First-principles data

When Pt (Fm-3m) is calculated with DFT-PBE, the electronic density of states near the Fermi level (within about 0.2 eV) is 1.894 states/eV per atom and the average electron speed at the Fermi level is 4.014 10⁵ m/s.

When AuPb<sub>2</sub>Ge<sub>2</sub> (#41) is calculated with DFT (LDA), the electronic density of states near the Fermi level (within about 0.2 eV) is 0.454 states/eV per atom.

We ran DFT (LDA) on FeNiB (#46) (pressure: 8 GPa) and found that its electronic density of states near the Fermi level (within about 0.2 eV) is 0.834 states/eV per atom, its spin polarization around the Fermi energy is -33.29 % and its largest on-site spin moment is 1.474 μB.

When C16 Zr<sub>2</sub>Ni (-4.5% strain applied along the [100] axis) is calculated with DFT-PBE, the electronic density of states near the Fermi level (within about 0.2 eV) is 1.066 states/eV per atom, the strain energy per atom is 7.858 meV atom⁻¹ and the axial stress under uniaxial loading (tensile positive) is -2.957 GPa.

We ran DFT-PBE on HfMo<sub>3</sub>N<sub>4</sub> (#10) (-3% biaxial strain in (001), no Poisson relaxation) and found that its electronic density of states near the Fermi level (within about 0.2 eV) is 0.414 states/eV per atom, its strain energy per atom is 46.33 meV atom⁻¹ and its average in-plane stress (tensile positive) is -25.03 GPa.

When Pt<sub>2</sub>PdNiGe<sub>4</sub> (#6) is calculated with DFT-PBE, the electronic density of states near the Fermi level (within about 0.2 eV) is 0.305 states/eV per atom.

We ran DFT-PBE on AuCd (#194) (in the AuSn lattice) and found that its electronic density of states near the Fermi level (within about 0.2 eV) is 0.275 states/eV per atom, its average electron speed at the Fermi level is 10.86 10⁵ m/s, its isotropically averaged Drude plasma energy is 6.608 eV, its basal-plane Drude plasma energy ħω_p is 6.721 eV, its intraband plasma frequency ω<sub>p</sub> (E ∥ c) is 6.375 eV and its direction-averaged resistivity scaling figure of merit (ρ<sub>0λ</sub>) is 13.79 10⁻¹⁶ Ω m².

When ZrTaWN<sub>3</sub> (#156) is calculated with DFT (r2SCAN), the electronic density of states near the Fermi level (within about 0.2 eV) is 0.432 states/eV per atom.

We ran DFT (LDA) on InVSe<sub>4</sub> (#10) (+4.5% shear deformation between [001] and [010]) and found that its electronic density of states near the Fermi level (within about 0.2 eV) is 0.576 states/eV per atom and its largest on-site spin moment is 0.000 μB.

We ran DFT-PBEsol on TaNb<sub>2</sub>N<sub>3</sub> (#187) and found that its electronic density of states near the Fermi level (within about 0.2 eV) is 0.093 states/eV per atom.

We ran DFT-PBEsol on WC-type NbN (+0.75% shear deformation between [0001] and [1-100]) and found that its electronic density of states near the Fermi level (within about 0.2 eV) is 0.119 states/eV per atom, its strain energy per atom is 0.444 meV atom⁻¹ and its τ<sub>shear</sub> is 1.781 GPa.

When HfTaReZn (#216) is calculated with DFT (r2SCAN) (remark: doubtful), the electronic density of states near the Fermi level (within about 0.2 eV) is 0.212 states/eV per atom.

When Ni is calculated with DFT (LDA), the electronic density of states near the Fermi level (within about 0.2 eV) is 1.626 states/eV per atom, the average electron speed at the Fermi level is 2.910 10⁵ m/s, the spin polarization around the Fermi energy is -77.99 %, the arithmetic mean of the Voigt and Reuss shear moduli is 112.3 GPa, the aggregate Young's modulus Y (VRH) is 294.1 GPa and the single-crystal elastic constant C11 is 345.7 GPa. Measurements on it find a shear modulus of 80 GPa, a Young's modulus of 205 GPa (bulk) and a C11 of 250 GPa (rounded values).

When HfTi<sub>2</sub>Si<sub>2</sub> (#139) (biaxially strained by +2.4% in the (110) plane) is calculated with DFT-PBEsol, the electronic density of states near the Fermi level (within about 0.2 eV) is 0.708 states/eV per atom.

When a sheet of HfZrNbSe6 (-0.75% biaxial strain in its plane) is calculated with WC (remark: doubtful), the electronic density of states near the Fermi level (within about 0.2 eV) is 0.479 states/eV per atom.

We ran DFT (r2SCAN) on Co<sub>3</sub>PdSi<sub>4</sub> (#146) (+2% biaxial strain in (10-10), no Poisson relaxation) and found that its electronic density of states near the Fermi level (within about 0.2 eV) is 0.425 states/eV per atom.